{"formula": "UOs₂P₂", "sg": "I4/mmm, tetragonal", "xc": "r2SCAN meta-GGA", "bulk modulus [GPa]": 195}
{"formula": "LiMn₅O₆", "sg": "C2/m, monoclinic", "xc": "r2SCAN+U", "maximum magnetic moment on an individual atom [Bohr magnetons]": 4.15, "saturation magnetization [T]": 0.00, "magnitude of the spin polarisation P at the Fermi energy [%]": 0.0, "energy of the lowest non-ferromagnetic order relative to the ferromagnetic state [meV per magnetic atom]": -42}
{"formula": "CaB₂S₄", "sg": "I4̄, tetragonal", "xc": "PBE0", "calculated E_g (direct) [eV]": 5.40, "volumetric mass density [g/cm^3]": 2.54}
{"formula": "CaCuAs", "sg": "P6₃/mmc, hexagonal", "xc": "HSE06 hybrid DFT", "total magnetic moment per atom [μ_B/atom]": 0.00}